r²SCAN+D3(BJ) gives BaCa4O5 [C2/m] (remark: doubtful) a mean electron effective mass of 0.57 electron masses. r²SCAN+SOC predicts that ordered Cs0.5Rb1.5PtH2 [Amm2, #38] has a mean electron effective mass of 0.39 electron masses. optB88-vdW predicts that SrAg2Te2 [P-3m1] has a mean electron effective mass of 0.11 electron masses. hybrid DFT (HSE06) gives CdZn7S6Se2 [P3m1] a mean electron effective mass of 0.19 electron masses. MS0 gives InAlS3 [R3m] a mean electron effective mass of 0.54 electron masses. DFT (PBEsol) predicts that KRhTe2 [P-3m1, #164] has a mean electron effective mass of 0.24 electron masses. WC predicts that CsRbLiBi [P2_1/m, #11] has a mean electron effective mass of 0.12 electron masses. DFT (r2SCAN) gives CoSn2I6 [C2/m, #12] (remark: doubtful) a mean electron effective mass of 4.21 electron masses. vdW-DF-cx gives Li4CuBr5 [R3m, #160] a mean electron effective mass of 0.35 electron masses. r²SCAN+D3(BJ) predicts that CsRbNa2Zr2O6 [Amm2] has a mean electron effective mass of 0.56 electron masses. hybrid DFT (HSE06) gives B4NP2As [Cm] a mean electron effective mass of 0.36 electron masses. DFT (PBEsol) predicts that ZnInAlSeS3 [P1, #1] has a mean electron effective mass of 0.21 electron masses. DFT (r2SCAN) predicts that Cs2MgBr4 [I4/mmm, #139] has a mean electron effective mass of 0.38 electron masses. DFT (r2SCAN) gives Pb3Cd2S3Te2 [R3m, #160] a mean electron effective mass of 0.22 electron masses. DFT (PBEsol) gives Ca4NBiTe [Cmcm, #63] a mean electron effective mass of 0.27 electron masses. WC gives Ba4RhAsBr2 [P2/m] a mean electron effective mass of 0.40 electron masses. DFT (PBEsol) gives LiGeNO [R3m] a mean electron effective mass of 0.28 electron masses. WC predicts that Ga5BP6 [Pmm2] has a mean electron effective mass of 0.50 electron masses. DFT (r2SCAN) predicts that ordered AlAs0.4Sb0.6 [I-4m2, #119] has a mean electron effective mass of 0.39 electron masses. hybrid DFT (HSE06) gives Tl2Ga2AlN5 [R3m, #160] a mean electron effective mass of 0.07 electron masses. r²SCAN+SOC predicts that ordered Hg0.2Zn0.8S [I-4, #82] has a mean electron effective mass of 0.18 electron masses. hybrid DFT (HSE06) gives SrCdO2 [R-3m, #166] a mean electron effective mass of 0.29 electron masses. r²SCAN+rVV10 gives ordered PbS0.2Se0.8 [C2/m, #12] (remark: doubtful) a mean electron effective mass of 0.15 electron masses. DFT (LDA) gives Ca2MgS3 [P-3m1, #164] a mean electron effective mass of 0.41 electron masses.